First-principles data

Q: What does HSE06 hybrid DFT give for Cd5SnS5Te (P3m1)?
A: The formation energy per atom is -0.5 eV/atom.

Task: estimate the HSE06 hybrid DFT result for monoclinic Ag$_{3}$TaS$_{2}$Te$_{2}$ (C2, No. 5).
Answer: formation energy per atom -0.4 eV/atom

Task: estimate the DFT-LDA result for orthorhombic HfMoZrCN$_{2}$ (Cmcm, No. 63) (remark: doubtful: it includes the strain energy of another functional's geometry).
Answer: formation energy per atom -1.4 eV/atom

Task: estimate the DFT (PBEsol) result for tetragonal KNaZn$_{2}$P$_{2}$ (P4mm, No. 99).
Answer: formation energy per atom -0.4 eV/atom

Q: What does DFT (PBEsol) give for Ta2NbC3 (Immm)?
A: The formation energy per atom is -0.7 eV/atom.

Q: What does r2SCAN meta-GGA give for Ta2Nb2CN (P-3m1)?
A: The formation energy per atom is -0.8 eV/atom.

Task: estimate the r2SCAN meta-GGA result for monoclinic Nb$_{3}$RuCN$_{3}$ (Pm, No. 6).
Answer: formation energy per atom -0.7 eV/atom

Task: estimate the DFT (PBEsol) result for AgSbTe (C2/m).
Answer: formation energy per atom 0.0 eV/atom

Task: estimate the r²SCAN+D3(BJ)-ATM result for LiLuSiCO6 (R3).
Answer: formation energy per atom -2.6 eV/atom

Q: What does DFT (PBEsol) give for rhombohedral Al$_{8}$PAs$_{5}$Sb$_{2}$ (R3m, No. 160)?
A: The formation energy per atom is -0.3 eV/atom.

Q: What does DFT-LDA give for tetragonal RuIrNiAl$_{3}$ (P4mm, No. 99)?
A: The formation energy per atom is -0.8 eV/atom.

Task: estimate the HSE06+D3(BJ) result for monoclinic LaY$_{2}$F$_{3}$At$_{6}$ (Cm, No. 8).
Answer: formation energy per atom -2.6 eV/atom